DFT results

Crystal; Case; Functional; Remark; Result
OH-terminated amorphous SiO2 (4.1 OH/nm²); reaction O-H* + Si(nPr)(OMe)3 → O-Si(OMe)3* + C3H8 (first ligand exchange), lateral cell area of 1.45 nm²; HSE06-D3(BJ)//r2SCAN+rVV10; "not checked against measurements; one patch of a glass that a learned potential made"; "E_ads before reaction (negative = bound) -1.53 eV; reaction energy from separated reactants to separated products -2.12 eV; E(separated products, best site found) − E(separated reactants) -2.19 eV; reaction energy from separated reactants to adsorbed products, before desorption -2.53 eV; ΔE_des of the gaseous product 0.41 eV"
H-terminated Si(111) with one H per top-layer Si atom; etch step (*Si)SiCl3 + Cl2(g) → *SiCl + SiCl4(g) (Cl2 breaking the last Si-Si back bond), A = 1.15 nm² per surface cell; HSE06-D3(BJ)//r2SCAN+rVV10 with a ωB97M-V cluster correction; not checked against measurements; "E_ads before reaction (negative = bound) -0.28 eV; reaction energy from the separated reactants to the separated products -3.20 eV; reaction energy from the separated reactants to the adsorbed products, before desorption -3.44 eV; energy change on desorption of the gaseous product 0.24 eV"